Computed values

Task: estimate the r2SCAN result for Al2 Be6 Mn1 (Imm2).
Answer: energy above the convex hull of competing phases -13 meV/atom and density of states at the Fermi level 0.20 per eV per atom

Q: What does r2SCAN+D4 give for Ge1 Po2 Sb2 Te2 (R-3m) (remark: with spin-orbit coupling)?
A: The energy above the convex hull of competing phases is 76 meV/atom.

Q: What does r2SCAN+rVV10 give for Nb1 P5 Ti3 (P3m1)?
A: The energy above the convex hull of competing phases is 47 meV/atom, the cohesive energy is 5.47 eV atom⁻¹ and the density of states at the Fermi level is 0.35 per eV per atom.

Q: What does r2SCAN+rVV10 give for Al1 In1 N4 Sn3 (P3m1)?
A: The energy above the convex hull of competing phases is 82 meV/atom and the density of states at the Fermi level is 0.20 per eV per atom.

Q: What does r2SCAN give for Ge1 Os2 Re2 Tc5 (Amm2) (remark: with spin-orbit coupling)?
A: The energy above the convex hull of competing phases is 32 meV/atom.

Task: estimate the r2SCAN result for B1 Co7 Pt2 (Cmcm) (remark: with spin-orbit coupling).
Answer: energy above the convex hull of competing phases 102 meV/atom

Q: What does r2SCAN give for Ba2ScCrN4 (P-1)?
A: The energy above the convex hull of competing phases is 116 meV/atom and the cohesive energy is 5.06 eV atom⁻¹.